Q: What does r2SCAN+SOC give for the TaWMo<sub>2</sub> (110) surface (Fm-3m) (4.5 Å film)?
A: The average DOS within approximately ±0.2 eV of the Fermi level is 0.830 states/eV per atom.

Q: What does GGA-PBEsol give for a (110)-oriented surface of vaesite (NiS<sub>2</sub>) (5.9 Å film)?
A: The average DOS within approximately ±0.2 eV of the Fermi level is 0.670 states/eV per atom.

Task: estimate the PBE+D3 result for the AgCuZn<sub>2</sub> (110) surface (P4/mmm) (8.5 Å film) (remark: doubtful).
Answer: average DOS within approximately ±0.2 eV of the Fermi level 0.328 states/eV per atom

Task: estimate the PW91 result for the (110) surface of TiRuO4 (I41md) (6.9 Å film).
Answer: average DOS within approximately ±0.2 eV of the Fermi level 0.756 states/eV per atom

Task: estimate the GGA-PBE result for the FeNiB<sub>2</sub> (010) surface (Amm2) (8.8 Å film).
Answer: average DOS within approximately ±0.2 eV of the Fermi level 0.527 states/eV per atom, near-E<sub>F</sub> spin polarization -17.18 % and largest single-site spin moment (m<sub>max</sub>) 2.036 μ_B

Q: What does GGA-PBEsol give for the Mg<sub>3</sub>Au (0001) surface (P6<sub>3</sub>/mmc) (17.1 Å film)?
A: The average DOS within approximately ±0.2 eV of the Fermi level is 0.343 states/eV per atom.

Task: estimate the r2SCAN+rVV10 result for the CdI2-type PdTe<sub>2</sub> (10-10) surface (7.0 Å film).
Answer: average DOS within approximately ±0.2 eV of the Fermi level 0.223 states/eV per atom

Task: estimate the GGA-PBE result for TiPtSi<sub>2</sub> (Pmn2<sub>1</sub>).
Answer: average DOS within approximately ±0.2 eV of the Fermi level 0.374 states/eV per atom